Calculations on K on Ga's site in wurtzite GaN [P63mc] (charge 0, spin 1, about Cs symmetry, nucleus: Ga with 4 N at 1.92 to 1.96 Å, 1.96 Å from the atom with the most spin, mean of 2 alike) with r²SCAN on HSE06 geometries yield a ⁶⁹Ga quadrupole coupling constant of 17.5 MHz and a spin density integrated over the atom's Voronoi cell of -0.005 electrons. With PBEsol on HSE06 geometries, we obtain for a Ca–Li defect pair (Ca_Ga–Li_Ga) in β-gallium oxide [C2/m, #12] (charge 0, spin 1/2, on the Ga site with 4 O at a mean 1.84 Å and the Ga site with 6 O at a mean 2.00 Å, about C1 symmetry, nucleus: Ga with 5 O at 1.87 to 2.04 Å, 3.95 Å from the atom with the most spin) a ⁶⁹Ga quadrupole coupling constant of 26.0 MHz and a spin density integrated over the atom's Voronoi cell of 0.001 electrons.